Calculations on the recoil ejection of O from the surface of fluorinated monoclinic ZrO2(001), with 7.5 bridging F per nm² (PKA: O with 2 O–Zr bonds to the surface, depth from topmost atom: 0.22 Å, direction: outward normal, cell: 1.07 nm², temperature: 0 K) with DFT-r2SCAN yield a mean length of its O-Zr bonds to the surface (before the kick) of 1.96 Å, a QTAIM charge of the kicked O atom prior to the kick of -1.17 e and an average QTAIM charge of the Zr atoms directly bonded to it before the impulse of 2.67 e.